First-principles data

[DFT (PBEsol)] tetragonal WO₃ (space group P4/ncc), (101) face, 6.6 Å thin film: E_vac − E_CBM = 6.1 eV [experiment: WO3 (P21/c): electron affinity = 6.4 eV]
[r2SCAN meta-GGA] TiMoCo6 (space group Pmm2), neutral Co vacancy (site 3 of 4), 32-atom cell (remark: doubtful): DOS within ~0.4 eV of E_F = 0.839 states/eV per atom, spin polarisation near the Fermi level = -42.12 %, total spin magnetic moment of the cell = 27.25 μ_B, max. atomic spin moment m_s = 1.726 μ_B
[r2SCAN meta-GGA] Cd6STe5 (space group P3m1), Ag substituting for Cd (site 4 of 6), 1 in 18 (remark: doubtful: the moment doesn't fit the electron count, so bands are partly filled on this k-mesh): theoretical max. energy gap near E_F = 0.564 eV, theoretical E_gap (HOMO-LUMO) = 0.000 eV
[optB86b-vdW] Mg2Sc2Pd5Pt7 (space group I-42m): DOS within ~0.4 eV of E_F = 0.802 states/eV per atom
[HSE06 hybrid DFT] D019 WIr₃, Pd_Ir center, site fraction 1/18: DOS within ~0.4 eV of E_F = 0.447 states/eV per atom
[PBEsol+DMFT] trigonal MnTe₂ (space group P3̄m1), Al_Mn center, site fraction 1/9: largest screened d-shell local moment in the paramagnetic phase = 3.281 μ_B, largest instantaneous d-shell moment m_inst = 3.483 μ_B
[DFT-LDA] trigonal Ca₂MgS₃ (space group P3̄m1), (101̄0) face, 10.1 Å thin film: IP = 5.3 eV
[HISS] Tl2ReCl6 (space group Fm-3m), (111) surface, 16.9 Å film (remark: not the ground state): magnetic moment per atom = 0.3 μB/atom